Simulation summary

## ScVO4(010) surface (P2/c), 15.6 Å thick film
HISS results
electron affinity: 5.12 eV

## Cs2ThI6(10-10) surface (P-3m1), 21.7 Å thick film
r²SCAN+rVV10 results
electron affinity: 2.32 eV

## SrCuSF (P4/nmm), (100) surface, 17.5 Å film
SG4 results
electron affinity: 2.11 eV

## Cu2CdGeSSe3(010) surface (Cm), 12.0 Å thick film
AM05 results
electron affinity: 4.42 eV

## Sr2Zn3O5 (Immm), (010) surface, 8.4 Å film
HSE06 results
electron affinity: 2.34 eV

## M-YTaO4(110) surface (C2/c), 4.7 Å thick film
LDA results
electron affinity: 2.27 eV

## MgSnSi2O6, isolated sheet
LDA results
remark: doubtful
electron affinity: 1.17 eV

## CuGaOS(001) surface (P2_1/c), 5.9 Å thick film
r²SCAN+SOC results
electron affinity: 3.55 eV

## low-cristobalite BeF2(001) surface, 5.0 Å thick film
HSE06 results
electron affinity: 1.79 eV

## ScCuO2, slab model of the (11-20) surface, ~10 Å thick, outermost Sc replaced by Y
optPBE-vdW results
electron affinity: 2.01 eV

## BaMgH4(110) surface (Cmcm), 3.9 Å thick film
PBEsol+D3(BJ) results
electron affinity: 1.76 eV

## Na5H4F(110) surface (C2/m), 9.5 Å thick film
LDA results
electron affinity: 1.56 eV